r2SCAN+rVV10 predicts that NaCl-type protactinium carbide has an imaginary part of the interband dielectric function averaged over 800–2500 nm of 7.1, a spectrally averaged (700–1350 nm) volume-normalised absorption of a small nanosphere in water of 10.1 μm² per μm³ and a spectrally averaged (400–700 nm) volume-normalised absorption of a small nanosphere in water of 16.1 μm² per μm³.
HSE gives Si₃As₄ (C2/m) (temperature: 300) a highest principal lattice thermal conductivity at 300 K from the Peierls–Boltzmann equation with the HSE06 hybrid functional of 42.04 W m-1 K-1, an average isotopically pure lattice thermal conductivity at 300 K (BTE, HSE06) of 19.58 W m-1 K-1, a 4-phonon scattering normalised by total scattering for heat-transporting modes at 300 K (phonon Boltzmann equation, HSE06 hybrid DFT) of 7.3 %, a Λ50 at 300 K (phonon BTE, HSE06) of 148.1 nm, a phonon thermal conductivity along a at 300 K from the BTE with HSE06 force constants of 5.63 W m-1 K-1 and a b-axis lattice thermal conductivity at 300 K (HSE06, phonon BTE) of 42.04 W m-1 K-1.